Computed values

Formula, System, Theory, Remark, Result
"slab model of the tetragonal Hf₀.₅Zr₀.₅O₂ (100) surface (P42/nmc, free-standing, 8 cation layers)", "indices on the 3.6×3.6×5.2 Å cell, Hf/Zr in alternate planes, per face and 37 Å² cell 1 × (3 O swapped for 2 N)", r2SCAN+rVV10, not checked against measurements; it may have no barrier to the lower form; only metastable, expansion (+) or contraction (−) of the 1–2 cation layer spacing relative to bulk (numbering starts at the face with the higher vacuum level) -7.3 %; expansion (+) or contraction (−) of the 2–3 cation layer spacing relative to bulk (numbering starts at the face with the higher vacuum level) -5.2 %; expansion (+) or contraction (−) of the 3–4 cation layer spacing relative to bulk (numbering starts at the face with the higher vacuum level) 2.8 %; expansion (+) or contraction (−) of the 4–5 cation layer spacing relative to bulk (numbering starts at the face with the higher vacuum level) 1.3 %; expansion (+) or contraction (−) of the 5–6 cation layer spacing relative to bulk (numbering starts at the face with the higher vacuum level) -0.9 %; expansion (+) or contraction (−) of the 6–7 cation layer spacing relative to bulk (numbering starts at the face with the higher vacuum level) 8.1 %
a free-standing (011) film of 7 cation layers cut from non-polar orthorhombic (Pbcn) ZrO2, "indexed on a 5.0 × 5.6 × 5.2 Å cell, bare", r2SCAN+rVV10, this method missed its lab check; the Pbcn crystal isn't quite a minimum; it may have no barrier to the lower form; only metastable, "Δd_1,2/d_bulk (cation layers counted from the surface, average of both surfaces) -2.5 %; Δd_2,3/d_bulk (cation layers counted from the surface, average of both surfaces) -14.8 %; Δd_3,4/d_bulk (cation layers counted from the surface, average of both surfaces) 0.4 %"
Pca2_1 HfO₂ (001) slab in vacuum (6 cation layers), "bulk polarization along c, both surfaces with 1 HF adsorbed apiece per 26 Å² cell, surface polarity assigned as cleaved", r2SCAN+rVV10, "not checked against measurements; the film left that phase as it relaxed, and what it became depends on the search", percent change in the distance between cation planes 1 and 2 with respect to the bulk (counting from the positively polarized surface) 4.0 %; percent change in the distance between cation planes 3 and 4 with respect to the bulk (counting from the positively polarized surface) 4.1 %; percent change in the distance between cation planes 4 and 5 with respect to the bulk (counting from the positively polarized surface) 4.2 %; percent change in the distance between cation planes 5 and 6 with respect to the bulk (counting from the positively polarized surface) 4.3 %